Simulation summary

formula	case	functional	remark	log10 of the equilibrium fractional coverage by the intact molecule, ignoring reactions (250 °C)
bare Cu(111) slab	AlCl3 adsorbed on a full inhibitor layer of aniline (bound by aniline → C6H6N* + ½ H2; 5.4 per nm²), 1.48 nm² cell, gas at 10 Pa	transition-state theory on r2SCAN+rVV10	not checked against measurements; with estimated vibrations	-4.7
bare W(110)	bis(cyclopentadienyl)dihydridomolybdenum adsorbed on a full inhibitor layer of aniline (bound by aniline → C6H6N* + ½ H2; 2.7 per nm²), less one molecule per cell,, 1.48 nm² cell, gas at 10 Pa	transition-state theory on rev-vdW-DF2//r2SCAN+rVV10	not checked against measurements; with estimated vibrations	0.0
amorphous Si₃N₄ surface with 4.3 F atoms and 4.3 NH groups per nm²	tetrakis(tert-butoxo)hafnium adsorbed, 1.16 nm² cell, gas at 10 Pa	transition-state theory on HSE06-D3(BJ)//r2SCAN+rVV10	not checked against measurements; crowded by its periodic images; one patch of a glass that a learned potential made; the slab has a lower form	-4.3
NH-terminated TiN(111) (a full NH monolayer on the sites of the next N layer)	(cyclopentadienyl)tris(dimethylamido)hafnium adsorbed, 0.93 nm² cell, gas at 10 Pa	transition-state theory on optB88-vdW//r2SCAN+rVV10	not checked against measurements	-5.5
amorphous MoO3 with 4.1 OH per nm² (a model of molybdenum's native oxide), carrying the product of MoOCl4 → MoOCl3* + Cl*	H2 adsorbed, 1.46 nm² cell, gas at 10 Pa	transition-state theory on r2SCAN+rVV10	not checked against measurements; one patch of a glass that a learned potential made; the precursor's own reaction is doubtful	-6.7
amorphous SiO2 with 4.1 OH per nm²	tris(tert-butoxy)(hydroxy)silane adsorbed on a full inhibitor layer of (dimethylamino)trimethylsilane (bound by SiMe3(NMe2) + H* → SiC3H9* + C2H7N; 2.8 per nm²), less one molecule per cell,, 1.45 nm² cell, gas at 10 Pa	transition-state theory on optB88-vdW//r2SCAN+rVV10	not checked against measurements; one patch of a glass that a learned potential made; the slab has a lower form; with estimated vibrations	-4.1
amorphous HfO₂ surface bearing 6.7 OH groups per nm²	(cyclopentadienyl)tris(dimethylamido)hafnium adsorbed on a full inhibitor layer of 1,2,4-triazole (bound by triazole + OH* → C2H2N3* + H2O; 4.2 per nm²), 1.19 nm² cell, gas at 10 Pa	transition-state theory on ωB97M-V//r2SCAN+rVV10	not checked against measurements; one patch of a glass that a learned potential made; with estimated vibrations	-9.7
hydroxylated monoclinic ZrO2(-111), with 4.5 bridging OH per nm², carrying the product of O-H* + MoO2(acac)2 → O-MoO2(acac)* + Hacac	H2 adsorbed, 1.33 nm² cell, gas at 10 Pa	transition-state theory on ωB97M-V//r2SCAN+rVV10	not checked against measurements	-7.6